Computed values

Y₂GeAs [Cmcm]; DFT (LDA); density of electronic states g(E) within roughly 0.2 eV on either side of the Fermi level: 0.357 states/eV per atom